SiOCH model surface of methylated a-SiO2 (2.8 Si-CH3/nm², 1.4 OH/nm²), reaction O-H* + Ru(acac)3 → O-Ru(acac)2* + Hacac (Ru(acac)3 = tris(acetylacetonato)ruthenium) at a full inhibitor layer of (dimethylamino)trimethylsilane (bound by SiMe3(NMe2) + H* → SiC3H9* + C2H7N; 0.7 per nm²), simulation cell cross-section 1.45 nm² | r²SCAN+rVV10 (remark: not checked against measurements; an unconfirmed saddle; crowded by its periodic images; one patch of a glass that a learned potential made; the slab may have a lower form) | activation barrier from the adsorbed state 1.81 eV
clean Si(100)-p(2×2) with buckled dimers, reaction Si2H6 → SiH2(SiH3)* + H*, simulation cell cross-section 1.18 nm² | rev-vdW-DF2//r²SCAN+rVV10 (remark: r2SCAN+rVV10 missed its lab check on barriers; a lower path may exist) | activation barrier from the adsorbed state 0.18 eV | E_TS − E(separated reactants) -0.42 eV